Calculated properties

Ni$_{5}$Be$_{4}$Si$_{2}$ (Immm), (100)-oriented surface, no spin
functional: r²SCAN
vacuum work function: 4.97 eV

AlRhO2 (R-3m), (01-12) surface
functional: r²SCAN
vacuum work function: 4.57 eV

Hf$_{3}$Ta$_{2}$Si$_{3}$B (P6$_{3}$/mcm), (21$\bar{3}$0)-oriented surface
functional: r²SCAN
vacuum work function: 4.45 eV

Ca$_{3}$Ge$_{2}$S$_{2}$ (R$\bar{3}$m), (10$\bar{1}$7)-oriented surface
functional: r²SCAN
vacuum work function: 3.28 eV

Pt3InSn5 (C2/m), (10-1) surface
functional: r²SCAN
vacuum work function: 4.35 eV

SrAcS$_{2}$ (R$\bar{3}$m), (10$\bar{1}$7)-oriented surface
functional: r²SCAN
vacuum work function: 2.39 eV

V$_{3}$O (C2/m), (010)-oriented surface
functional: r²SCAN
vacuum work function: 4.19 eV

RhGe (Pnma), (011) surface
functional: r²SCAN
vacuum work function: 4.58 eV

Lu2NiSi6 (C2/m), (40-1) surface, no spin
functional: r²SCAN
vacuum work function: 4.33 eV

Ti4N5 (P-1), (3-10) surface
functional: r²SCAN
vacuum work function: 3.79 eV

RuRh4Pd2 (R-3m), (0001) surface
functional: GGA-PBEsol
vacuum work function: 5.23 eV

Ru$_{2}$NbSn (I4/mmm), (112)-oriented surface
functional: r²SCAN
vacuum work function: 4.28 eV

Ti$_{7}$Pt$_{6}$Cu$_{3}$N$_{3}$ (Pm$\bar{3}$m), (110)-oriented surface
functional: r²SCAN
vacuum work function: 4.04 eV

Hf3Mo2Si4 (P212121), (021) surface
functional: r²SCAN
vacuum work function: 4.03 eV

fcc Tm, (311)-oriented surface
functional: r²SCAN
vacuum work function: 3.06 eV
observed: Tm (P63/mmc): work function = 3.1 eV (polycrystal)

CsCl-type HfNi, (221)-oriented surface, no spin
functional: r²SCAN
vacuum work function: 3.53 eV

Sc$_{3}$Ni (Pnma), (301)-oriented surface, no spin
functional: r²SCAN
vacuum work function: 3.22 eV

Pd$_{5}$Tl$_{3}$ (Cmcm), (010)-oriented surface
functional: r²SCAN
vacuum work function: 4.23 eV

Ta$_{2}$NiRhBe$_{2}$ (Cmcm), (130)-oriented surface, no spin
functional: r²SCAN
vacuum work function: 4.72 eV

Zr$_{2}$WOs$_{3}$ (R$\bar{3}$m), (01$\bar{1}$2)-oriented surface
functional: r²SCAN
vacuum work function: 4.16 eV

BaNi$_{2}$P$_{4}$ (Fddd), (100)-oriented surface, no spin
functional: r²SCAN
vacuum work function: 3.75 eV

SnSi9 (P2/c), (112) surface
functional: r²SCAN
vacuum work function: 4.70 eV

Au$_{2}$InAl$_{3}$ (R$\bar{3}$m), (0001)-oriented surface
functional: r²SCAN
vacuum work function: 4.05 eV

Ti$_{6}$Ga$_{2}$O (Fm$\bar{3}$m), (111)-oriented surface
functional: r²SCAN
vacuum work function: 4.33 eV

Ta$_{4}$C$_{3}$As$_{2}$ (P$\bar{3}$m1), (0001)-oriented surface
functional: r²SCAN
vacuum work function: 5.10 eV

Sc$_{2}$HfTaOs$_{4}$ (R$\bar{3}$m), (01$\bar{1}$8)-oriented surface
functional: r²SCAN
vacuum work function: 4.44 eV

Pt2B (P-3m1), (11-22) surface
functional: vdW-DF-cx
vacuum work function: 5.44 eV

VTcSi$_{4}$ (P2$_{1}$/m), (100)-oriented surface
functional: r²SCAN
vacuum work function: 5.03 eV

NbNi$_{8}$ (I4/mmm), (211)-oriented surface
functional: GGA-PBEsol
vacuum work function: 4.65 eV

Ba$_{2}$PdGa (P2$_{1}$/m), (10$\bar{1}$)-oriented surface
functional: r²SCAN
vacuum work function: 2.36 eV

Zr$_{4}$BN (Imma), (110)-oriented surface
functional: r²SCAN
vacuum work function: 3.60 eV

Cu$_{2}$Te$_{3}$ (C2/m), (113)-oriented surface
functional: r2SCAN+rVV10
vacuum work function: 4.97 eV